Simulation summary

[r²SCAN on HSE06 geometries] alpha-quartz SiO2 (P3_221), complex formed by Na at an interstitial site and a C substitutional on O, charge 0, spin 1/2, about C1 symmetry, nucleus: Na with 4 O at 2.07 to 2.34 Å, part of the defect, 4.84 Å from the atom with the most spin: ²³Na nuclear quadrupole coupling constant = -6.95 MHz, atomic spin population (Voronoi partitioning) = 0.000 electrons
[HSE06] interstitial H near the interface of SiO2 on relaxed Si0.25Ge0.75(001), interface 2, 1.8 Å into the Si0.25Ge0.75, charge-dependent bonding: 1 Ge + 1 Si (q = +1), 1 Si (q = -1) (remark: one site in one model): net spin magnetic moment in charge state +1 = 0.00 Bohr magnetons, nearest-neighbor distance of the H atom, to Si, charge state +1 = 1.626 angstrom, atomic charge of H in the intrinsic atomic orbital basis, charge state +1 = -0.13 e
[r²SCAN with a full core hole] a-In–Ga–Zn–O with cation ratio In:Ga:Zn = 1:4:1, O atom (neighbours Ga at 1.86 Å (which has 5 O), Ga at 2.05 Å (5 O), In at 2.13 Å (5 O); 1.92 Å from the defect) at an O vacancy (charge +2; the missing O was bonded to 3 Ga; nearest metals Ga at 1.8 Å, Ga at 2.1 Å, Ga at 2.3 Å, In at 2.8 Å and Ga at 3.3 Å), spectrum broadened by 1 eV, photon energies calibrated using the experimental ZnO peak (remark: such values missed their lab check; a learned potential made the glass; includes a lasting rearrangement of the glass): O K-edge absorption onset at a cross section of 0.25 Mb = 531.82 eV, O K-edge absorption centroid position in the 528–548 eV window = 538.55 eV, photon energy of the 1st of 3 absorption maxima at the oxygen K edge = 534.6 eV, absorption peak position E_peak at the O K edge (peak 2 of 3) = 539.1 eV, position of the 3rd of 3 oxygen K-edge X-ray absorption peaks = 547.4 eV
[r²SCAN+rVV10] β-Si3N4(0001) covered with NH2 (6.0 nm⁻²) and NH (6.0 nm⁻²), loss peak (mostly the antisymmetric N-H stretch of weakly hydrogen-bonded NH2 bonded to Si) in the infrared difference spectrum (after less before, reacting groups only, field normal to the surface, 20 cm-1 line width) of the step N-H* + HfBr4 → N-HfBr3* + HBr, computational cell 1.5 nm² in area (remark: not checked against measurements; the product may have lower forms): integrated IR intensity of a single line as high as the loss peak, per cell = 22 km/mol
[RPBE//rev-vdW-DF2] CH3CH(CH3)OH on PF3/Ru(0001) at a precoverage of 2.9 PF3/nm², slab area 1.02 × 10⁻¹⁴ cm² per cell (remark: the same calculation in rev-vdW-DF2 missed its lab check on clean surfaces): adsorption energy E_ads (negative = bound) = -0.02 eV, coverage-induced change in adsorption energy from the clean surface (positive if weaker) = 0.00 eV
[RPBE//rev-vdW-DF2] surface reaction CH2OH* → CH2* + OH* on η2 CuAl(001) (Al/Cu termination, b < c < a setting) (remark: not checked against measurements): surface reaction energy ΔE, each adsorbate in its own cell = -1.09 eV
[r²SCAN + Landauer transport] Zn at the Σ11 (113)[1-10] symmetric tilt grain boundary in bcc Mo, substituting for Mo, 1.01 solute atoms per nm² (remark: this method missed its lab check on pure metals' clean boundaries; may not be converged): solute-induced increase in specific grain boundary resistance = 0.029 fΩ m², area-normalized resistance = 0.887 fΩ m², average reflection probability R = 52.0 %, specific Landauer conductance (per unit area) = 0.5858 ×10¹⁵ S/m²
[HSE06-D3(BJ)//r²SCAN+rVV10] otherwise H-covered Ge(110), reaction B(CH3)3(g) → B(CH3)2* + CH3* (dissociative adsorption) at two bonded surface atoms (bare Ge and bare Ge), 1.36 nm² cell (remark: r2SCAN+rVV10 missed its lab check on barriers): activation barrier from the adsorbed state = 0.76 eV, transition-state energy relative to the separated reactants = 0.30 eV, energy barrier of the reverse step = 1.60 eV, overall energy barrier (largest rise from any state to a later one) = 0.76 eV